gaseous H2S2⁻ (doublet, anion of: disulfane) was studied in ωB97X-D3(BJ), where its harmonic wavenumber (mode 1 of 6 in ascending order) equals 210 cm-1, its harmonic wavenumber (mode 2 of 6 in ascending order) equals 228 cm-1, its harmonic wavenumber (mode 3 of 6 in ascending order) equals 416 cm-1, its harmonic wavenumber (mode 4 of 6 in ascending order) equals 437 cm-1, its harmonic wavenumber (mode 5 of 6 in ascending order) equals 2757 cm-1 and its harmonic wavenumber (mode 6 of 6 in ascending order) equals 2758 cm-1.
A N substitutional on O (N_O) in α-SnO (charge -1, atom: Sn with 1 N at 2.17 Å and 3 O at 2.27 to 2.28 Å, 2.2 Å from the defect) was studied in r²SCAN ΔSCF (remark: such values missed their lab check, which had only other elements), where its core-level Sn 3d binding-energy shift (relative to the perfect crystal) equals -0.52 eV, its initial-state part of the Sn 3d shift (relative to the perfect crystal) equals -0.42 eV and its final-state (screening) part of the Sn 3d shift (relative to the perfect crystal) equals -0.10 eV.
a wurtzite-phase AlN(0001) film with top and bottom NbN(110) electrodes shorted together (monodomain ferroelectric 8 cation layers thick, rocksalt-structured NbN strained to be commensurate with it, sharp interfaces) was studied in PBEsol on r²SCAN+rVV10 geometries (remark: the same calculation in r2SCAN+rVV10 missed its lab check; includes any change in the interface's bonding), where its change in the electron barrier on polarization switching (pointing away from the electrode minus toward it) equals 0.65 eV.
An O atom (bonded to 1 In, 1 Ga and 1 Zn; 3.76 Å from the defect) at an O vacancy (charge +2; the missing O was bonded to 1 Ga and 3 Zn; nearest metals Zn at 2.1 Å, Zn at 2.1 Å, Ga at 2.1 Å, Zn at 2.3 Å and Ga at 3.1 Å) in InGaZnO4 (amorphous) was studied in r²SCAN (remark: not checked against measurements; a learned potential made the glass; without the cell's charged background, about 0.2 eV higher per unit of positive charge; with the core hole its sign may differ), where its initial-state O 1s binding-energy shift (relative to its element's mean in the defect-free film) equals -0.32 eV and its initial-state O 1s binding-energy shift (relative to the same atom without the defect) equals -0.04 eV.
The reaction HfCl2* + 2 F* → Hf vacancy + HfF2Cl2(g) at a top Hf atom (originally bonded to 6 F) on amorphous HfF4 (1.39 nm² cell) was studied in rev-vdW-DF2//r²SCAN+rVV10 (remark: not checked against measurements; one site of one small amorphous model), where its desorption energy of the etch product equals 2.17 eV.
the aqueous cleavage of the Si-N bond of Si(OH)2F-NHSiH3 (a cluster model of silicon nitride) by acid hydrolysis with H3O⁺ (3 further explicit waters, etchant at 1 mol/L, associative path) was studied in ωB97M-V/C-PCM//B3LYP-D4 (remark: this method missed its lab check; ωB97M-V's Si-N barriers are far below those from measured etch rates), where its Gibbs energy barrier at 25 °C (largest rise from the reactants or any minimum reached first) equals 37.4 kJ/mol and its log10 of the Eyring rate per bond in s⁻¹ (25 °C, 1 mol/L of etchant) equals 6.2.
the dissociative attachment process e + SiF2ClBr → Cl⁻ + SiF2Br in the gas phase was studied in B2GP-PLYP-D3(BJ)//ωB97X-D3(BJ) (remark: not checked against measurements), where its thermochemical threshold energy at 0 K equals 1.27 eV.
Within rev-vdW-DF2, the reaction Al(CH3)3* → Al(CH3)2* + CH3* on Al/Ni-terminated NiAl(110) precovered with 7.5 CH3 per nm² (lateral cell area: 0.94 nm²) (remark: this method missed its lab check on clean surfaces' barriers; the barrier may be too high, as the path starts above the reactants' lowest state; the saddle has no imaginary mode on a rigid slab) is found to have an activation barrier from the adsorbed reactant of 1.14 eV and an energy of the transition state relative to the gas-phase reactant of 0.55 eV.
A Zn substitutional on Ga (Zn_Ga) in monoclinic Ga2O3 (charge +1, spin 1, on the Ga site with 4 O at a mean 1.84 Å, about Cs symmetry, nucleus: Ga with 6 O at 1.93 to 2.09 Å, 3.36 Å from the atom with the most spin, mean of 2 alike) was studied in HSE (remark: the isotropic part lacks core polarization), where its principal ⁶⁹Ga hyperfine value (smallest in size) equals -8.86 MHz, its principal ⁶⁹Ga hyperfine value (middle in size) equals -9.32 MHz and its principal ⁶⁹Ga hyperfine value (largest in size) equals -9.61 MHz.
gas-phase dissociative attachment (e + C3F6 → CF3 + C2F3⁻) (parent molecule: hexafluoropropene) was studied in PBE0-D3(BJ)//ωB97X-D3(BJ) (remark: not checked against measurements), where its thermochemical threshold energy at 0 K equals 2.39 eV.
AbA/BaB/AcA/CbC/BcB-stacked 5-layer MoS2 (sites labeled bottom to top, uppercase for anions and lowercase for cations) was studied in rev-vdW-DF2 with spin-orbit coupling (remark: not checked against measurements), where its conduction band minimum relative to the vacuum above (at 0.53 of the way from Γ to K) equals -4.687 eV, its share of the conduction band minimum on layer 1 from the bottom equals 19 %, its share of the conduction band minimum on layer 2 from the bottom equals 46 %, its share of the conduction band minimum on layer 3 from the bottom equals 25 %, its share of the conduction band minimum on layer 4 from the bottom equals 8 % and its share of the conduction band minimum on layer 5 from the bottom equals 2 %.
Within r²SCAN+rVV10, SiH2(NEt2)2 adsorbed on bare α-quartz SiO2(0001), closed by siloxane bridges (adsorbed as the whole molecule, 0.70 per square nanometre) is found to have a net Bader charge on the adsorbate of 0.02 e and a vacuum level shift on adsorption of -0.08 eV.
Within PBE0-D3(BJ)//ωB97X-D3(BJ), the gas-phase dissociative electron attachment e⁻ + IrCp(CO)(NH3) → IrCp(NH3)⁻ (rearranged) + CO (remark: not checked against measurements) is found to have a thermochemical threshold energy at 0 K of 2.81 eV.
Within HSE06 on r²SCAN geometries, an interstitial Rb in fluorinated silica glass (SiOF) containing 7% F (EF = E_CBM − Eg/2) (remark: not checked against measurements; the glass is a bond-switching model) is found to have a most stable charge state of 1 e.
An Al atom (bonded to 4 O at 1.73 to 1.85 Å; 1.9 Å into the amorphous Al2O3 from the interface) in a stack of Al2O3 on As-terminated GaAs(001) was studied in PBEsol ΔSCF on HSE06 geometries (remark: atoms' shifts narrowly missed their lab check; one small model of the interface; the frozen core made Al's shifts 12% off in test molecules), where its core-level Al 2p binding-energy shift (relative to the mean line inside the amorphous Al2O3) equals -0.32 eV, its initial-state part of the Al 2p shift (relative to the mean line inside the amorphous Al2O3) equals -0.14 eV and its final-state (screening) part of the Al 2p shift (relative to the mean line inside the amorphous Al2O3) equals -0.18 eV.
Within HSE06 ΔSCF on r²SCAN+rVV10 geometries, a surface Al atom (bonded to 3 O, and to N of the adsorbate; 0.3 Å above the adsorbate-free surface's top heavy atom; one of 2 alike) beside intact adsorbed SiMe2(NMe2)2 on bare α-Al2O3(0001) (coverage 0.73 per nm²) (remark: its lab check passed, but had no case like this; at best metastable, as a reacted form is lower) is found to have a core-level Al 2p3/2 binding-energy shift (relative to the substrate's own line) of -0.34 eV.